DFT results

Compound; Space group; Case; Theory; Remark; Result
cubic Al; Fm-3m; free-standing 2.35 nm diameter [100] nanowire, 109 atoms per unit cell; r²SCAN; -; density of states at the Fermi level 0.408 states/(eV atom)
Al(CH3)2BrCl(ads) → Al(CH3)2Cl(ads) + Br(ads) on Al-terminated Al3Ti(110); -; -; rev-vdW-DF2; "this method puts whole depositions too far uphill; an adsorbate has partly split"; reaction energy (each species adsorbed separately) 0.06 eV
the reaction Ru(CH2CHCHCH2)(PhEt)(g) + 13/2 HCHO(g) → Ru(s) + 6 C2H2(g) + 13/2 CO(g) + 17/2 H2(g); -; PhEt: ethylbenzene; rev-vdW-DF2; this method missed its lab check, putting depositions too far uphill; "electronic reaction energy 16.64 eV; reaction free energy with each gas at 1 bar (200 °C) 5.40 eV; reaction free energy with each gas at 1 bar (300 °C) 3.48 eV; reaction free energy with each gas at 1 bar (400 °C) 1.55 eV"
bis(N,N'-diisopropylacetamidinato)magnesium adsorbed on hydroxylated α-Al2O3(0001), with 15.3 bridging OH per nm²; -; coverage 0.73 per nm², intact; r²SCAN+rVV10; -; "net Bader charge on the adsorbate 0.07 e; vacuum level shift on adsorption 0.12 eV"
reaction [Co(H2PO4)(H2O)5]²⁺ ⇌ [Co(HPO4)(H2O)5]⁺ + H⁺ in aqueous solution; -; ligand, in any protonation state: phosphate; ωB97M-V/SMD//B3LYP-D4 with 12 explicit outer waters plus a DLPNO-CCSD(T) correction found without them; "the same calculation in ωB97M-V/SMD missed its lab check; the method's mean absolute error on like measurements is 1.9 log units; a structure keeps a stray imaginary mode"; pKa at 25 °C -0.9
Ce-doped tetragonal HfO2 (P42/nmc) with 18.8% of the cation sites substituted; -; zero pressure, one Hf26Ce6O64 SQS; HSE06 on r²SCAN+rVV10 geometries; "not checked against measurements; the tetragonal cell is distorted, and is tetragonal only on average"; "highest filled level relative to the polar Pca21 phase's (aligned at the anions) -0.06 eV; lowest empty level relative to the polar Pca21 phase's (aligned at the anions) -0.10 eV"
TiSi2; Fddd; C54 structure, axes b < a < c, in shear on (011) along [0-11], other stresses relaxed; RPBE; -; "true shear stress (at 1.4% shear strain) 1.74 GPa; true shear stress (at 3.5% shear strain) 4.30 GPa; true shear stress (at 7% shear strain) 8.20 GPa; true shear stress (at 10.5% shear strain) 11.8 GPa; true shear stress (at 14% shear strain) 14.9 GPa; true shear stress (at 17.5% shear strain) 16.8 GPa"
atomic phosphorus overlayer on the iridium (111) surface; -; supercell area of 1.03 nm²; optB88-vdW//rev-vdW-DF2; "the surface itself rearranges; at best metastable in rev-vdW-DF2"; mean formation energy per adsorbate (16.5 per nm², against PH3(g) and H2(g)) -0.81 eV
bare Cu(111); -; "Cl atom (bonded to Hf, and to Cu of the surface; one of 3 alike) of intact adsorbed HfCl4, coverage 1.14 per nm²"; RPBE ΔSCF on r²SCAN+rVV10 geometries; not checked against measurements; core-level Cl 2p3/2 binding-energy shift (relative to Cl bonded to Hf in gaseous HfCl4, after adding the adsorbate-free surface's work function) -2.87 eV
fluorinated monoclinic HfO2(-111) surface at a F coverage of 18.3 nm⁻²; -; "ligand transfer F* + SiCl4 → Cl* + SiFCl3, which hands Cl to a top Hf atom (originally bonded to 5 F and 3 O; already with 2 Cl in place of as many F; already 2.8 Å from its original site), 1.31 nm² supercell"; rev-vdW-DF2//r²SCAN+rVV10; "not checked against measurements; other bonds change too; the starting surface has a lower form; the surface is metastable, as it has a lower form"; "reaction energy (from the separated reactants to the separated products) -0.05 eV; desorption energy of the gaseous product 0.71 eV"
isolated neutral C–O atom pair; -; lowest-lying state found, measured from the free-atom dissociation limit; scalar-relativistic CCSD(T); not checked against measurements; "interaction energy (0.05 Å apart) 9977.6 eV; interaction energy (0.07 Å apart) 6395.5 eV; interaction energy (0.1 Å apart) 3845.6 eV; interaction energy (0.125 Å apart) 2714.6 eV; interaction energy (0.15 Å apart) 1994.9 eV; interaction energy (0.2 Å apart) 1168.8 eV"
wurtzite ZnO; P63mc; interstitial H, with the pure elements as reservoirs; r²SCAN with HSE06 band edges; not checked against measurements; "formation energy with Fermi level in mid gap -0.30 eV; most stable charge with Fermi level in mid gap 1 e"
gas-phase dissociation Me2S → CH3SCH2 + H; -; parent molecule: dimethyl sulfide; ωB97M-V//ωB97X-D3(BJ); not checked against measurements; bond dissociation energy at 0 K 3.95 eV
a free-standing (111) film of 4 cation layers cut from polar orthorhombic (Pca21) ZrO2; -; polar axis c, with 1 × (OH⁻ added on the positive face and H⁺ added on the negative face) per 46 Å² cell; r²SCAN+rVV10; not checked against measurements; "polar displacement in the film's middle as a share of the bulk's (along the bulk's direction) 107 %; polar displacement of the cations relative to the anions in the film's middle (in-plane magnitude) 0.244 Å; polar displacement of the cations relative to the anions in the film's middle (toward the positive face) 0.190 Å"
w-Ga0.75Sc0.25N:In with In at 2.08% of cation sites; -; σ = 0, Ga35Sc12InN48 SQS (one configuration), homogeneous P reversal, wurtzite → h-BN-like → inverted wurtzite; r²SCAN+rVV10; -; "volume per cation site (at the transition state) 23.23 Å³; c/a ratio (at the transition state) 1.338; calculated band gap (at the transition state) 1.98 eV"
single Cu adatom on one layer of pseudomorphic Ru on Mo(110); -; -; transition-state theory on RPBE with r²SCAN+rVV10's prefactor; "not checked against measurements; the added element's arrangement is assumed; the prefactor is assumed, and may be tenfold off"; "rate per path of hopping in the second easiest direction (25 °C) 110000 s⁻¹; rate per path of hopping in the second easiest direction (100 °C) 3.6e+06 s⁻¹; rate per path of hopping in the second easiest direction (250 °C) 1.9e+08 s⁻¹; rate per path of hopping in the second easiest direction (400 °C) 1.8e+09 s⁻¹"
wz-AlN:Ca,Zr with 8.33% Ca and 8.33% Zr as percentages of all cation sites; -; (0001) film, equibiaxial strain -2%, one SQS realization, cell contents Al40Ca4Zr4N48; r²SCAN+rVV10; the same calculation in HSE06 missed its lab check; calculated band gap (counting any defect levels) 2.63 eV
gaseous Rh(CO)3(NO); -; name: tricarbonyl(nitrosyl)rhodium; ωB97M-V//ωB97X-D3(BJ); -; "change in the cation's energy on relaxing from the neutral's geometry -1.47 eV; change in the anion's energy on relaxing from the neutral's geometry -0.90 eV"
borophosphosilicate glass with three B and two P to 14 Si (modelled as Si28B6P4O75); -; reaction B-O + H2 → B-H + H-O of one molecule with one B-O bond, at one 1.35 Å bond picked as typical, with the attacked B bonded to 3 O, and the leaving O to 1 B and 1 Si at an angle of 149° to the bond; r²SCAN+rVV10; "this method missed its lab check on reaction energies; the glass is a bond-switching model; the attacked bond doesn't fully break"; "free energy of reaction (each gas at 1 bar, 25 °C) 1.29 eV; free energy of reaction (each gas at 1 bar, 400 °C) 1.81 eV; free energy of reaction (each gas at 1 bar, 900 °C) 2.50 eV"
protonolysis reaction CuCl(g) + CH3OH(g) → Cu(CH3O)(g) + HCl(g); -; -; ωB97X-D3(BJ); -; "Cu-Cl distance (reacting bond in the first reactant) 2.08 Å; Cu-Cl Mayer bond order (reacting bond in the first reactant) 0.94; Hirshfeld charge on the Cu in the first reactant 0.42 e; H-O distance (reacting bond in the second reactant) 0.96 Å; H-O Mayer bond order (reacting bond in the second reactant) 0.98"
(Sc, Nb) co-doped monoclinic HfO2 (P21/c) with 6.25% Sc and 6.25% Nb on the cation sites; -; zero pressure, one Hf28Sc2Nb2O64 SQS; r²SCAN; not checked against measurements; calculated band gap (counting any defect levels) 3.46 eV
SiO2 on Si0.75Ge0.25(001) strained to Si; -; "Si atom (bonded to 2 O at 1.64 to 1.65 Å and 2 Si at 2.33 to 2.35 Å; 3.9 Å from the defect's centre; 0.8 Å into the Si0.75Ge0.25 from the interface) at interstitial H (charge +1; 1.4 Å into the amorphous SiO2 from the interface) in a stack"; HSE06 ΔSCF; "atoms' shifts narrowly missed their lab check; one small model of the interface; the alloy is an ordered stand-in; the frozen core made Si's shifts 12% too large in test molecules"; core-level Si 2p binding-energy shift (relative to the same atom without the defect) 0.40 eV
gaseous AlMeCl; -; name: chloro(methyl)aluminium; binary-encounter-Bethe (BEB) theory on Hartree-Fock orbitals with an ωB97M-V threshold; not checked against measurements; "total electron-impact ionization cross section at 50 eV 9.30 Å²; total electron-impact ionization cross section at 70 eV 9.46 Å²; total electron-impact ionization cross section at 100 eV 8.89 Å²; total electron-impact ionization cross section at 200 eV 6.69 Å²; total electron-impact ionization cross section at 500 eV 3.77 Å²; total electron-impact ionization cross section at 1000 eV 2.24 Å²"
Sb3/H-Si(111), with one H on every top Si atom; -; adsorbed without reacting with the surface; rev-vdW-DF2; "the same calculation in r2SCAN+rVV10 missed its lab check; rests on an intact structure that is metastable against reacting with the surface"; energy of the heaped or upright form less the flat-lying form 0.04 eV